First-principles data

r2SCAN gives cubic C6K2TaZr [Fm-3m] (in the K2ZrTaO6 lattice) an average nearest-neighbor distance ⟨dNN⟩ of 2.183 Å and an avg. NN distance at the C site (2 neighbors) of 2.043 Å. PBEsol gives Al5Ga3P4As4 [P1] (-4.5% uniaxial strain along [100], other dimensions held) an average nearest-neighbor distance ⟨dNN⟩ of 2.470 Å, a shortest As–X distance (X in the first shell) of 2.517 Å and a longest As–neighbour distance in the first coordination sphere of 2.683 Å. r2SCAN gives hexagonal AlOZr2 [P6_3/mmc] (in the Ti2AlO lattice) an average nearest-neighbor distance ⟨dNN⟩ of 2.317 Å and an avg. NN distance at the Zr site (3 neighbors) of 2.192 Å. PBEsol predicts that tetragonal B4N5Sb [I-4] (in the AlB4N5 lattice) has an average nearest-neighbor distance ⟨dNN⟩ of 1.594 Å and an avg. NN distance at the Sb site (4 neighbors) of 2.094 Å. r2SCAN gives rhombohedral CuLa2O6Pd [R-3] ((0001) plane strained biaxially by +3%, remaining dimensions unchanged) an average nearest-neighbor distance ⟨dNN⟩ of 2.138 Å, a shortest Cu–X distance (X in the first shell) of 2.063 Å and a longest Cu–neighbour distance in the first coordination sphere of 2.063 Å. r2SCAN predicts that Magnéli phase O29W10 (+2.4% shear, axes [001] and [010]) (remark: doubtful: the cells may differ in a second way, such as a distortion that only some of them made, so their differences needn't come from the stated change) has an average nearest-neighbor distance ⟨dNN⟩ of 1.815 Å. r2SCAN predicts that Nb3Ru [Pm-3n] (+1% uniaxial strain along [111], other dimensions held) has an average nearest-neighbor distance ⟨dNN⟩ of 2.653 Å, a shortest Nb–X distance (X in the first shell) of 2.579 Å and a longest Nb–neighbour distance in the first coordination sphere of 3.175 Å. r2SCAN predicts that MgLa2CoCu [P4/mmm] (on the lattice of MgLa2CoAg) has an average nearest-neighbor distance ⟨dNN⟩ of 2.748 Å and an avg. NN distance at the Cu site (12 neighbors) of 3.611 Å. r2SCAN predicts that rhombohedral AgInSe2 (AISe) [R-3m] (+3.6% shear, axes [0001] and [11-20]) has an average nearest-neighbor distance ⟨dNN⟩ of 2.746 Å, a shortest In–X distance (X in the first shell) of 2.761 Å and a longest In–neighbour distance in the first coordination sphere of 2.833 Å. r2SCAN gives tetragonal Cu7Ir [P4/mmm] (+1.8% shear, axes [100] and [001]) an average nearest-neighbor distance ⟨dNN⟩ of 2.517 Å, a shortest Ir–X distance (X in the first shell) of 2.572 Å and a longest Ir–neighbour distance in the first coordination sphere of 2.613 Å. HSE06 predicts that KYbBr3 [Pm-3m] (+1.5% biaxial strain in the (111) plane, other dimensions held) has an average nearest-neighbor distance ⟨dNN⟩ of 3.081 Å, a shortest Yb–X distance (X in the first shell) of 2.849 Å and a longest Yb–neighbour distance in the first coordination sphere of 2.849 Å. r2SCAN predicts that orthorhombic AuCuIn2Ni2 [Cmmm] (uniaxial ε_[001] = +3%, ε⊥ = 0) has an average nearest-neighbor distance ⟨dNN⟩ of 2.605 Å, a shortest Au–X distance (X in the first shell) of 2.565 Å and a longest Au–neighbour distance in the first coordination sphere of 3.584 Å. r2SCAN predicts that cubic Pt7Ta [Fm-3m] (in the TaIr7 lattice) has an average nearest-neighbor distance ⟨dNN⟩ of 2.744 Å and an avg. NN distance at the Pt site (12 neighbors) of 2.744 Å. r2SCAN predicts that orthorhombic TaV6Zr [Amm2] (in the ZrTaNb6 lattice) has an average nearest-neighbor distance ⟨dNN⟩ of 2.598 Å and an average distance from the V site to the atoms in its nearest-neighbour shell of 3.026 Å. PBEsol predicts that cubic Co4HfIn4Pt4Zr3 [P-43m] (collinear uudd ordering) has an average nearest-neighbor distance ⟨dNN⟩ of 2.766 Å. r2SCAN predicts that chalcopyrite CuInSe2 [I-42d] (+1.8% shear strain between [001] and [100]) has an average nearest-neighbor distance ⟨dNN⟩ of 2.470 Å, a shortest Cu–X distance (X in the first shell) of 2.421 Å and a longest Cu–neighbour distance in the first coordination sphere of 2.426 Å. HSE06 gives trigonal LiNaS2Zn [P3m1] (in the NaLiZnSe2 lattice) an average nearest-neighbor distance ⟨dNN⟩ of 2.520 Å and an avg. NN distance at the S site (4 neighbors) of 2.479 Å. r2SCAN gives orthorhombic AuInPd [Imma] (in the NiAuIn lattice) an average nearest-neighbor distance ⟨dNN⟩ of 2.629 Å and an avg. NN distance at the Pd site (10 neighbors) of 2.657 Å. r2SCAN gives orthorhombic CoNi2PtSi5 [Imm2] ((001) plane strained biaxially by +4.5%, remaining dimensions unchanged) an average nearest-neighbor distance ⟨dNN⟩ of 2.361 Å, a shortest Pt–X distance (X in the first shell) of 2.548 Å and a longest Pt–neighbour distance in the first coordination sphere of 2.796 Å. HSE06 gives Cs3NaTe4 [Immm] (+1.6% uniaxial strain along [001], other dimensions held) an average nearest-neighbor distance ⟨dNN⟩ of 3.271 Å, a shortest Cs–X distance (X in the first shell) of 3.913 Å and a longest Cs–neighbour distance in the first coordination sphere of 4.414 Å. HSE06 predicts that rhombohedral Ba2BiO6Sc [R-3] (in the Pb2ScBiO6 lattice) has an average nearest-neighbor distance ⟨dNN⟩ of 2.217 Å and an avg. NN distance at the Ba site (6 neighbors) of 2.875 Å. HSE06 predicts that Ba2SbBr [R-3m] (on the lattice of Ba2BiBr) has an average nearest-neighbor distance ⟨dNN⟩ of 3.483 Å and an avg. NN distance at the Sb site (6 neighbors) of 3.434 Å. r2SCAN gives orthorhombic Mg3O8P2 [Cmce] ((001) plane strained biaxially by +2%, remaining dimensions unchanged) an average nearest-neighbor distance ⟨dNN⟩ of 1.657 Å, a shortest P–X distance (X in the first shell) of 1.539 Å and a longest P–neighbour distance in the first coordination sphere of 1.592 Å. r2SCAN predicts that monoclinic In2O4Yb [C2/m] (+3% shear, axes [0001] and [1-100]) has an average nearest-neighbor distance ⟨dNN⟩ of 2.084 Å, a shortest O–X distance (X in the first shell) of 1.988 Å and a longest O–neighbour distance in the first coordination sphere of 2.304 Å. HSE06 gives cubic Li9NSe3 [Pm-3m] (in the Li9NS3 lattice) an average nearest-neighbor distance ⟨dNN⟩ of 2.180 Å and an avg. NN distance at the Se site (10 neighbors) of 2.550 Å. r2SCAN gives Co2Ni2AgAl5 [P2/m] (on the lattice of Co2Ni2CuAl5) an average nearest-neighbor distance ⟨dNN⟩ of 2.436 Å and an avg. NN distance at the Ag site (14 neighbors) of 2.716 Å. HSE06+D3 gives monoclinic C2HgN2Se2 [C2/m] (in the C2HgN2S2 lattice) an average nearest-neighbor distance ⟨dNN⟩ of 1.538 Å and an average distance from the Se site to the atoms in its nearest-neighbour shell of 1.800 Å. PBEsol predicts that CoNi4Ru2Al4 [P3m1] (+1.5% shear strain between [11-20] and [1-100]) has an average nearest-neighbor distance ⟨dNN⟩ of 2.405 Å, a shortest Ni–X distance (X in the first shell) of 2.418 Å and a longest Ni–neighbour distance in the first coordination sphere of 2.902 Å. PBEsol predicts that TaMnIr2 [Pmmm] (+1.5% biaxial strain in the (001) plane, other dimensions held) (remark: not the ground state) has an average nearest-neighbor distance ⟨dNN⟩ of 2.723 Å, a shortest Mn–X distance (X in the first shell) of 2.723 Å and a longest Mn–neighbour distance in the first coordination sphere of 2.767 Å. r2SCAN predicts that B27-titanium monoboride ((010) plane strained biaxially by +2.4%, remaining dimensions unchanged) has an average nearest-neighbor distance ⟨dNN⟩ of 2.096 Å, a shortest Ti–X distance (X in the first shell) of 2.383 Å and a longest Ti–neighbour distance in the first coordination sphere of 2.630 Å. r2SCAN gives Ba3Mn2FeO9 [P3m1] (+1.5% biaxial strain in the (0001) plane, other dimensions held) an average nearest-neighbor distance ⟨dNN⟩ of 2.047 Å, a shortest Fe–X distance (X in the first shell) of 1.892 Å and a longest Fe–neighbour distance in the first coordination sphere of 2.189 Å. r²SCAN+rVV10 predicts that monoclinic HfSe2Te6Zr3 [P2/m] ((010) plane strained biaxially by +2.4%, remaining dimensions unchanged) has an average nearest-neighbor distance ⟨dNN⟩ of 2.814 Å, a shortest Te–X distance (X in the first shell) of 2.893 Å and a longest Te–neighbour distance in the first coordination sphere of 2.936 Å.